Simulation summary

| compound | symmetry | case | functional | remark | result | observed |
|---|---|---|---|---|---|---|
| ordered Ba$_{1.5}$Ca$_{0.5}$Mg | P4/mmm | - | PBEsol | - | formation energy -0.04 eV/atom | - |
| K$_{2}$MnCl$_{4}$Br$_{2}$ | I4/mmm | +2.4% biaxial (001) strain at constant perpendicular cell length | r2SCAN+SOC | - | calculated band gap 0.75 eV | - |
| ScNbMoGa | P4mm | +0.5% equibiaxial strain in (110) | HSE06 | - | volume 17.7 Å³/atom | - |
| silver zinc phosphate (AgZnPO$_{4}$) | I$\bar{4}$ | -1.6% equibiaxial strain in (001) | PBEsol | - | energy relative to the unstrained cell 1.246 meV/atom; mean in-plane stress, positive in tension -0.787 GPa | - |
| Mg3Cd2O5 | R-3m | - | r2SCAN | - | density 5.802 g/cm³; mean distance to the nearest neighbour 2.170 Å; lattice constant a 3.102 Å; lattice constant c 38.91 Å; mean distance from the Cd site to its 6 nearest neighbours 2.338 Å | - |
| Li$_{3}$Te | Pm$\bar{3}$m | keeping the Ag$_{3}$Te lattice | HISS+SOC | - | calculated band gap 0.00 eV | - |
| nickelous oxide (NiO) | R$\bar{3}$m | under uniaxial strain of -1% in the [1$\bar{1}$00] direction | mBEEF | - | largest spin moment on one atom 1.569 μB; energy relative to the unstrained cell 1.121 meV/atom; uniaxial stress, positive in tension -2.371 GPa | unstrained NiO (rhombohedral, R-3m): ordered moment = 2 μB (for Ni, neutron diffraction) |
| ZrIrCuIn | F$\bar{4}$3m | - | HSE06 | - | formation energy -0.54 eV/atom | - |
| magnesium metagermanate (MgGeO$_{3}$) | R32 | - | AFQMC | - | cohesive energy 5.112 eV/atom | - |
| ZrV$_{4}$W | F$\bar{4}$3m | - | r2SCAN | without LO-TO splitting | highest zone-center phonon frequency 337 cm-1 | - |
| Cr6MnCoSn4 | I4mm | - | N12 | doubtful | calculated band gap 0.00 eV | - |
| InGaPSb | Pmm2 | under uniaxial strain of +1.5% in the [100] direction | CHGNet 0.3.0 (machine-learned potential) | doubtful: it relaxed to a cell whose proportions differ from the given one's by over 8%; without LO-TO splitting | highest zone-center phonon frequency 228 cm-1 | - |
| Ga3Ge | Fm-3m | - | SCAN+rVV10 | - | volume 18.1 Å³/atom | - |
| ZnGePAs | R3m | - | HSE06 | - | volume 21.7 Å³/atom | - |
| BiAlS$_{3}$ | P2$_{1}$/m | - | PBEsol | - | formation energy -0.72 eV/atom | - |
| Y$_{2}$Zn$_{2}$Al$_{4}$SiGe | Amm2 | - | HSE06 | - | calculated band gap 0.00 eV | - |
| BaMgO$_{2}$ | P3$_{1}$21 | - | PBEsol+D3(BJ) | - | formation energy -2.76 eV/atom | - |
| NaHgSbSe$_{4}$ | I$\bar{4}$ | keeping the NaHgSbS$_{4}$ lattice | HSE06 | - | lowest optical phonon at the zone centre (negative if imaginary) 29.41 cm⁻¹ | - |
| SrPdP | I4$_{1}$md | under uniaxial strain of -1.5% in the [100] direction | HSE06 | - | volume 21.5 Å³/atom | - |
| BaSc$_{2}$S$_{2}$Se$_{2}$ | Cccm | - | DSH | - | calculated band gap 4.33 eV | - |
| YRh$_{2}$PtB | P4/mmm | - | SCAN | - | density of states within about 0.2 eV of the Fermi level 0.055 states/eV per atom | - |
| HfIn$_{2}$Pt$_{2}$ | C2/m | - | PBEsol | - | lattice constant a 7.881 Å; lattice constant b 4.551 Å; lattice constant c 5.531 Å; density 13.36 g/cm³; mean distance to the nearest neighbour 2.734 Å; mean distance from Hf to its 4 nearest neighbours 2.758 Å | - |
| orthorhombic Ag$_{3}$Sn | - | +2% equibiaxial strain in (001) | r2SCAN | - | lowest optical phonon at the zone centre (negative if imaginary) 59.39 cm⁻¹ | - |
| HgZnSn$_{2}$P$_{4}$ | I$\bar{4}$ | - | r2SCAN | - | hole mass (harmonic mean over directions) 0.122 m_e | - |